Calculated properties

Calculations on Cl replacing S in TiHf2SSe5 (P3m1) (1 in 4) with r2SCAN+D3(BJ) yield a lattice parameter a of 3.661 angstrom, a lattice parameter c of 18.32 angstrom, a ⟨d⟩ from the doped site to its 3 NNs of 2.659 angstrom and a change in average atomic volume of -0.188 %.

Calculations on Mg replacing Li in ZnLiNaO2 (C2/m) (1 in 6) with r2SCAN yield a lattice parameter a of 11.35 angstrom, a cell parameter along the b axis of 3.201 angstrom, a lattice parameter c of 6.940 angstrom, a ⟨d⟩ from the doped site to its 4 NNs of 1.949 angstrom and a change in average atomic volume of 5.247 %.

With r2SCAN, we obtain for Br replacing Te in Hg3CdSeTe3 (R3m) (1 in 12) a lattice parameter a of 9.200 angstrom, a lattice parameter c of 11.25 angstrom, a ⟨d⟩ from the doped site to its 4 NNs of 3.090 angstrom and a change in average atomic volume of 1.265 %.

Calculations on Cl substituting for S (site 1 of 3) in Pb5CdS3Se3 (Pmm2) (1 in 6) with r2SCAN yield a lattice parameter a of 4.268 angstrom, a cell parameter along the b axis of 6.047 angstrom, a lattice parameter c of 12.72 angstrom, a ⟨d⟩ from the doped site to its 6 NNs of 3.146 angstrom and a change in average atomic volume of 1.536 %.

Calculations on Cd replacing Cu in chalcopyrite copper gallium diselenide (25% Cd) with r2SCAN yield a lattice parameter a of 5.725 angstrom, a lattice parameter c of 11.38 angstrom, a ⟨d⟩ from the doped site to its 4 NNs of 2.640 angstrom and a change in average atomic volume of 6.908 %.

Calculations on Sb replacing Zn (site 2 of 3) in 6H-zinc sulfide (1 in 18) with HSE06 yield a lattice parameter a of 3.867 angstrom, a lattice parameter c of 19.06 angstrom, a ⟨d⟩ from the doped site to its 4 NNs of 2.760 angstrom and a change in average atomic volume of 3.052 %.

With PBEsol, we obtain for As replacing Te (5-fold site) in RbCsTe3 (Cc) (1 in 18) a lattice parameter a of 8.401 angstrom, a cell parameter along the b axis of 11.73 angstrom, a lattice parameter c of 8.273 angstrom, a ⟨d⟩ from the doped site to its 2 NNs of 2.596 angstrom and a change in average atomic volume of -0.044 %.

Calculations on Zr4Ta4Se15S (P3m1) with r2SCAN+D3(BJ) yield a lattice parameter a of 7.254 angstrom and a lattice parameter c of 12.37 angstrom.

With r2SCAN, we obtain for Te replacing Br in Ba2P7Br (P21/m) (1 in 4) a lattice parameter a of 6.426 angstrom, a cell parameter along the b axis of 6.757 angstrom, a lattice parameter c of 12.17 angstrom, a ⟨d⟩ from the doped site to its 14 NNs of 3.746 angstrom and a change in average atomic volume of -0.033 %.

Calculations on ZnTa2SO5 (Pm) (far pair) with HSE06 yield a lattice parameter a of 4.915 angstrom, a cell parameter along the b axis of 9.819 angstrom, a lattice parameter c of 4.892 angstrom and a shortest S–S distance of 5.369 angstrom.

With PBEsol, we obtain for VPd (P4/mmm) a lattice parameter a of 2.652 angstrom, a lattice parameter c of 3.873 angstrom, a ρ_calc of 9.592 g/cm^3, a mean distance to the closest neighbouring atom of 2.652 angstrom and a minimum distance between any two atoms of 2.652 angstrom.

With r2SCAN, we obtain for Bi replacing Cu in Cu2MgO3 (Pmmn) (12.5% Bi) a lattice parameter a of 4.033 angstrom, a cell parameter along the b axis of 9.811 angstrom, a lattice parameter c of 3.256 angstrom, a ⟨d⟩ from the doped site to its 4 NNs of 2.325 angstrom and a change in average atomic volume of 7.154 %.

With r2SCAN, we obtain for Sb replacing Ag in 2H-silver aluminate (1 in 8) a lattice parameter a of 2.878 angstrom, a lattice parameter c of 12.42 angstrom, a ⟨d⟩ from the doped site to its 2 NNs of 2.198 angstrom and a change in average atomic volume of 1.133 %.

With PBEsol, we obtain for Pt replacing In in D019 InNi3 (1 in 6) a lattice parameter a of 5.218 angstrom, a lattice parameter c of 4.181 angstrom, a ⟨d⟩ from the doped site to its 12 NNs of 2.567 angstrom and a change in average atomic volume of -1.399 %.

Calculations on Al replacing Ga in GaCrSe3 (P-1) (1 in 6) with r2SCAN+rVV10 yield a lattice parameter a of 3.727 angstrom, a cell parameter along the b axis of 6.285 angstrom, a lattice parameter c of 10.11 angstrom, a ⟨d⟩ from the doped site to its 4 NNs of 2.388 angstrom and a change in average atomic volume of 0.080 %.

Calculations on Rb5AgAs2 (R-3m) with HSE06 yield a lattice parameter a of 6.011 angstrom, a lattice parameter c of 28.39 angstrom, a ρ_calc of 3.842 g/cm^3, a mean distance to the closest neighbouring atom of 3.209 angstrom and a minimum distance between any two atoms of 2.536 angstrom.

With r2SCAN, we obtain for Cu replacing Cd (site 3 of 3) in HfGa2Cd3O8 (P1) (1 in 6) a lattice parameter a of 3.366 angstrom, a cell parameter along the b axis of 5.933 angstrom, a lattice parameter c of 9.009 angstrom, a ⟨d⟩ from the doped site to its 4 NNs of 1.963 angstrom and a change in average atomic volume of -2.742 %.

Calculations on Al replacing Rh in Rh2CaBa3O9 (P-3m1) (1 in 4) with PBEsol yield a lattice parameter a of 5.741 angstrom, a lattice parameter c of 7.108 angstrom, a ⟨d⟩ from the doped site to its 6 NNs of 1.944 angstrom and a change in average atomic volume of -0.544 %.

With r2SCAN, we obtain for Ti replacing Cd in cubic cadmium sulfide (F-43m) (1 in 16) a lattice parameter a of 5.874 angstrom, a ⟨d⟩ from the doped site to its 4 NNs of 2.459 angstrom and a change in average atomic volume of -0.458 %.

Calculations on Ni4PdPt2 (R3m) with r2SCAN yield a lattice parameter a of 2.668 angstrom and a lattice parameter c of 44.28 angstrom.

Calculations on W replacing Mn in PdMnO4 (P-1) (1 in 6) with r2SCAN yield a lattice parameter a of 4.578 angstrom, a cell parameter along the b axis of 5.340 angstrom, a lattice parameter c of 5.350 angstrom, a ⟨d⟩ from the doped site to its 6 NNs of 1.914 angstrom and a change in average atomic volume of 3.265 %.

Calculations on La substituting for Nb in Nb3S4 (P63/m) (8.33% La) with r2SCAN yield a lattice parameter a of 9.714 angstrom, a lattice parameter c of 3.451 angstrom and a change in average atomic volume of 6.584 %.

Calculations on Pd substituting for Ni (next to 2 Au and 10 Ni) in Ni8Au (I4/mmm) (12.5% Pd) with r2SCAN yield a lattice parameter a of 7.677 angstrom, a lattice parameter c of 3.635 angstrom, a ⟨d⟩ from the doped site to its 12 NNs of 2.608 angstrom and a change in average atomic volume of 4.954 %.

With r2SCAN, we obtain for V substituting for Ti in ilmenite NiTiO3 (R-3) (1 in 8) (remark: not the ground state; doubtful) a lattice parameter a of 5.011 angstrom, a lattice parameter c of 13.73 angstrom, a ⟨d⟩ from the doped site to its 6 NNs of 1.949 angstrom and a change in average atomic volume of -0.505 %.

Calculations on Ru3Cr (Pmmn) with r2SCAN yield a lattice parameter a of 4.203 angstrom, a cell parameter along the b axis of 5.352 angstrom, a lattice parameter c of 4.633 angstrom, a ρ_calc of 11.32 g/cm^3, a mean distance to the closest neighbouring atom of 2.590 angstrom and a minimum distance between any two atoms of 2.576 angstrom.

Calculations on In6P2As3Sb (P-4m2) with r2SCAN yield a lattice parameter a of 4.329 angstrom and a lattice parameter c of 18.30 angstrom.

With PBEsol, we obtain for Ag replacing Pd in Ni2PdSc (P4/mmm) (1 in 8) a lattice parameter a of 3.791 angstrom, a lattice parameter c of 3.714 angstrom, a ⟨d⟩ from the doped site to its 12 NNs of 2.683 angstrom and a change in average atomic volume of 0.478 %.

With r2SCAN, we obtain for N replacing O (next to 3 Mg and 1 Zn) in ZnMgO2 (Pmc21) (1 in 16) a lattice parameter a of 3.281 angstrom, a cell parameter along the b axis of 11.32 angstrom, a lattice parameter c of 5.122 angstrom, a ⟨d⟩ from the doped site to its 4 NNs of 2.023 angstrom and a change in average atomic volume of 0.669 %.

Calculations on Ca2VO3 (Immm) with HSE06 yield a lattice parameter a of 3.267 angstrom, a cell parameter along the b axis of 4.636 angstrom and a lattice parameter c of 9.765 angstrom.

With r2SCAN, we obtain for Ru substituting for Fe (next to 2 Se and 4 Te) in Fe2Te3Se (Pm) (1 in 8) a lattice parameter a of 5.155 angstrom, a cell parameter along the b axis of 3.837 angstrom, a lattice parameter c of 6.160 angstrom, a ⟨d⟩ from the doped site to its 6 NNs of 2.582 angstrom and a change in average atomic volume of 1.274 %.

With r2SCAN, we obtain for AgMgCa4 (P4/mmm) a lattice parameter a of 3.790 angstrom and a lattice parameter c of 13.77 angstrom.

Calculations on γ-indium monoselenide with HSE06+D3 yield a lattice parameter a of 4.028 angstrom and a lattice parameter c of 25.68 angstrom. In the lab, it shows a = 4.02, c = 25.05 Å (rhombohedral).